DFT results

## amorphous SiTiO4 on 4H-SiC
dielectric-dependent PBE0 results
remark: a learned potential made the glass
theoretical gate dielectric bandgap: 6.58 eV

## film of a-Si0.6Y0.4O1.31N0.33 on 4H-SiC
dielectric-dependent PBE0 results
remark: a learned potential made the glass
theoretical gate dielectric bandgap: 6.09 eV

## film of a-B2Si2O7 on GaN
dielectric-dependent PBE0 results
remark: a learned potential made the glass
theoretical gate dielectric bandgap: 10.4 eV

## amorphous AlLaO3 on 4H-SiC
dielectric-dependent PBE0 results
remark: a learned potential made the glass
theoretical gate dielectric bandgap: 6.15 eV

## film of a-Al2Zr2O7 on 4H-SiC
dielectric-dependent PBE0 results
remark: a learned potential made the glass
theoretical gate dielectric bandgap: 6.33 eV

## film of a-Al0.5Si0.5N1.17 on 4H-SiC
dielectric-dependent PBE0 results
remark: a learned potential made the glass
theoretical gate dielectric bandgap: 4.26 eV

## film of a-AlO0.6N0.6 on 4H-SiC
dielectric-dependent PBE0 results
remark: a learned potential made the glass
theoretical gate dielectric bandgap: 4.70 eV

## film of a-Mg2Ta2O7 on GaN
dielectric-dependent PBE0 results
remark: a learned potential made the glass
theoretical gate dielectric bandgap: 6.29 eV

## amorphous AlPO4 on 4H-SiC
dielectric-dependent PBE0 results
remark: a learned potential made the glass
theoretical gate dielectric bandgap: 9.06 eV

## film of a-Hf0.8La0.2O1.38N0.35 on GaN
dielectric-dependent PBE0 results
remark: a learned potential made the glass
theoretical gate dielectric bandgap: 4.65 eV

## film of a-Y0.9Zr0.1O0.94N0.4 on 4H-SiC
dielectric-dependent PBE0 results
remark: a learned potential made the glass
theoretical gate dielectric bandgap: 3.75 eV

## film of a-Ta0.6Ge0.4O2.3 on 4H-SiC
dielectric-dependent PBE0 results
remark: a learned potential made the glass
theoretical gate dielectric bandgap: 6.26 eV

## film of a-Ca2Sc2O5 on GaN
dielectric-dependent PBE0 results
remark: a learned potential made the glass
theoretical gate dielectric bandgap: 5.65 eV

## film of a-Al2Sn2O7 on GaN
dielectric-dependent PBE0 results
remark: a learned potential made the glass
theoretical gate dielectric bandgap: 4.34 eV

## amorphous Al0.5B0.5O0.91N0.39 on GaN
dielectric-dependent PBE0 results
remark: a learned potential made the glass
theoretical gate dielectric bandgap: 6.79 eV

## film of a-Al0.6La0.4O1.5 on 4H-SiC
dielectric-dependent PBE0 results
remark: a learned potential made the glass
theoretical gate dielectric bandgap: 6.32 eV

## film of a-P0.7Hf0.3O2.35 on GaN
dielectric-dependent PBE0 results
remark: a learned potential made the glass
theoretical gate dielectric bandgap: 8.91 eV

## film of a-La0.6Al0.4O1.09N0.27 on 4H-SiC
dielectric-dependent PBE0 results
remark: a learned potential made the glass
theoretical gate dielectric bandgap: 4.43 eV

## film of a-La0.8Al0.2O1.5 on 4H-SiC
dielectric-dependent PBE0 results
remark: a learned potential made the glass
theoretical gate dielectric bandgap: 5.49 eV

## film of a-P0.5Zr0.5O1.37N0.59 on 4H-SiC
dielectric-dependent PBE0 results
remark: a learned potential made the glass
theoretical gate dielectric bandgap: 5.40 eV

## film of a-LaPO4 on 4H-SiC
dielectric-dependent PBE0 results
remark: a learned potential made the glass
theoretical gate dielectric bandgap: 7.50 eV

## film of a-Si0.7La0.3O1.13N0.48 on 4H-SiC
dielectric-dependent PBE0 results
remark: a learned potential made the glass
theoretical gate dielectric bandgap: 5.76 eV

## film of a-Al0.5Mg0.5O0.76N0.33 on GaN
dielectric-dependent PBE0 results
remark: a learned potential made the glass
theoretical gate dielectric bandgap: 4.75 eV

## film of a-P2Ti2O9 on 4H-SiC
dielectric-dependent PBE0 results
remark: a learned potential made the glass
theoretical gate dielectric bandgap: 6.03 eV

## film of a-Ti0.6P0.4O2.2 on GaN
dielectric-dependent PBE0 results
remark: a learned potential made the glass
theoretical gate dielectric bandgap: 5.92 eV

## film of a-Si0.8Sc0.2O1.9 on 4H-SiC
dielectric-dependent PBE0 results
remark: a learned potential made the glass
theoretical gate dielectric bandgap: 9.05 eV

## film of a-Al0.5Hf0.5O1.07N0.46 on GaN
dielectric-dependent PBE0 results
remark: a learned potential made the glass
theoretical gate dielectric bandgap: 4.77 eV

## film of a-AlN on 4H-SiC
dielectric-dependent PBE0 results
remark: a learned potential made the glass
theoretical gate dielectric bandgap: 3.64 eV

## film of a-HfSiO4 on GaN
dielectric-dependent PBE0 results
remark: a learned potential made the glass
theoretical gate dielectric bandgap: 7.56 eV

## amorphous Y0.8Hf0.2O0.97N0.42 on 4H-SiC
dielectric-dependent PBE0 results
remark: a learned potential made the glass
theoretical gate dielectric bandgap: 3.96 eV

## film of a-Al0.8Si0.2O0.97N0.42 on 4H-SiC
dielectric-dependent PBE0 results
remark: a learned potential made the glass
theoretical gate dielectric bandgap: 5.90 eV

## film of a-SrZrO3 on 4H-SiC
dielectric-dependent PBE0 results
remark: a learned potential made the glass
theoretical gate dielectric bandgap: 5.60 eV